orthorhombic tridymite (silicon dioxide) in C2221, (110) facet, 8.8 Å slab by SevenNet-0+D3(BJ) (machine-learned potential) => E_surf 1.55 J/m^2; vs measured: SiO2 (phase not stated): mean surface energy = 0.307 J/m² (silica)
hafnium orthosilicate in F-43m, (110) facet, 5.9 Å slab by SevenNet-l3i5+D3(BJ) (machine-learned potential) => E_surf 0.57 J/m^2
Ge2Sb2Te5 in Cm, (010) surface, 9.0 Å film by DFT-LDA (remark: doubtful: it includes the strain energy of another functional's geometry) => E_surf 0.33 J/m^2
Ta2TiC3 in I4/mmm, (110) facet, 8.8 Å slab by r²SCAN (remark: doubtful: it includes the strain energy of another functional's geometry) => E_surf 1.60 J/m^2